{"formula": "TaMoSe4", "sg": "P-6m2", "case": "+1.2% biaxial strain in the (0001) plane", "xc": "DFT (LDA)", "density of states within about 0.2 eV of the Fermi level [states/eV per atom]": 0.445, "energy relative to the unstrained cell [meV/atom]": 4.113, "mean in-plane stress, positive in tension [GPa]": 2.700}